Formula, Space group, Case, Theory, Result
RhYLiSb, F-43m, -, AM05, hole effective mass (harmonic mean over directions) 0.317 mₑ; arithmetic mean of the Voigt and Reuss shear moduli 56.70 GPa; Hill Young's modulus EH 144.4 GPa; elastic stiffness constant C11 161.8 GPa; elastic stiffness constant C12 78.05 GPa
Sc2LaSi4, Immm, (001)-plane biaxial strain: -0.5%, SG4, average volume per atom 18.9 Å³ per atom
CaGeSe2, Fd-3m, -, vdW-DF3-opt2, compression modulus 56 GPa
AlGa6Mg, P4/mmm, at 10 GPa, DFT (LDA), DOS near EF (about ±0.2 eV) 0.337 states/eV per atom